ωB97X-D3(BJ) run on gaseous SiH2BrI⁻, doublet, anion of: bromoiodosilane finished: angle subtended at Si by H and I = 95 deg